First-principles data

At the r2SCAN meta-GGA level, Ca4BiSbO (space group I4mm, no. 107) (remark: without LO-TO splitting) shows a top zone-centre optical mode of 327 cm⁻¹.
According to phonons at Γ and the response to a field (r2SCAN), CuBe2BS4 (space group Pmn21, no. 31) has a static relative permittivity supplied to AMSET of 7.8 and an effective polar phonon frequency in energy units of 74 meV.
According to r2SCAN+rVV10, RbTe4 (rubidium telluride) (space group P21/c, no. 14) has a D_calc of 4.97 g/cm^3, an energy relative to competing phases of 52 meV/atom and a cohesive energy (E_coh) of 2.57 eV per atom.
At the a learned potential, quasi-harmonic to first order, on a structure that the potential relaxed and DFT didn't level, the Li-Lu-Pd compound Li5Lu3Pd8 (space group Pm-3m, no. 221) shows an αc (300 K, MLIP) of 15.2 ×10⁻⁶ K⁻¹.
According to DFT (PBEsol), MgIn2Te3 (space group Immm) has a magnetic moment of 0.00 Bohr magnetons per atom.
According to HSE06 hybrid DFT, CeTh2O6 (space group I4/mmm) has a calculated band-gap energy of 3.43 eV.
At the r2SCAN, for the best-conducting or the mean polarisation level, the Li-Au-In compound LiAuIn4 (space group P4/nbm, no. 125) shows a lowest plasmon energy (best-conducting or mean polarization) of 11.24 eV.
According to r2SCAN+rVV10, K2PbMgI6 (potassium lead magnesium iodide) (space group R3, no. 146) has a D_calc of 4.18 g/cm^3, an energy relative to competing phases of 44 meV/atom and a cohesive energy (E_coh) of 2.77 eV per atom.
According to Boltzmann equation in PET-MAD, on a structure that the potential relaxed and DFT didn't, Li2GeS3 (space group C2/m) (temperature: 300) has a relative coherence contribution to the lattice thermal conductivity at room temperature (BTE, machine-learned potential) of 8 %, a fractional four-phonon scattering rate Γ4/Γ_tot of heat-carrying phonons at room temperature from the Boltzmann transport equation (BTE) using an ML interatomic potential of 18 % and a Λ50 at room temperature (phonon BTE, MLIP) of 26.1 nm.
According to r2SCAN meta-GGA, Sc5Ge3 (scandium germanide) (space group P63/mcm, no. 193) has a D_calc of 4.57 g/cm^3, an energy relative to competing phases of -107 meV/atom, a cohesive energy (E_coh) of 4.89 eV per atom and a DOS at EF of 0.55 per eV per atom.
At the DFT (PBEsol) level, TiRuP (titanium ruthenium phosphide) (space group P-62m, no. 189) shows an electrical resistivity of a square nanowire 8 nm wide at room temperature of 110.9 μΩ-cm.
At the r2SCAN, of the electrons alone, at long wavelengths level, Sr2HgO2Cl2 (space group C2/m, no. 12) shows an optical index n of 1.824 and a linear birefringence of 0.072.